Computed values

aqueous-phase Sc–O bond breaking by the OH⁻ anion in scandium silicate modeled by the Sc(OH)₂(H₂O)-OSi(OH)₃ cluster, 3 additional explicit water molecules, 1 M etchant, hydrolysis by r2SCAN-D4/SMD//B3LYP-D4 (remark: this method missed its lab check; the change with temperature is unreliable; the metal has fewer neighbors than in many solids, so may react far more easily than its film; the metal may hold too few waters; ωB97M-V's barriers on metals are below measured ones; forms with a further bridge, which can be much lower, were left out) → log10 of the Eyring rate per bond in s⁻¹ (80 °C, 1 mol/L of etchant) 7.1
pristine (001) facet of m-HfO₂, surface Hf atom (bonded to 4 O, and to 2 F of the adsorbate; 0.9 Å below the adsorbate-free surface's top heavy atom) beside reacted NF3 (split into N (on O) and 3 × F (on Hf)), 0.95 nm⁻² coverage by r2SCAN+rVV10 (remark: the surface is metastable, as it has a lower form; other products may be lower) → shortest bond length Hf-O 1.95 Å, longest bond length Hf-O 2.16 Å, shortest bond length Hf-F (to the adsorbate) 2.11 Å, longest bond length Hf-F (to the adsorbate) 2.17 Å